With HSE06, we obtain for Hf2C [P42/mnm] a calculated band gap of 0.00 eV.

With HSE06, we obtain for TiGeSi [Cmmm] a formation energy of -0.26 eV per atom.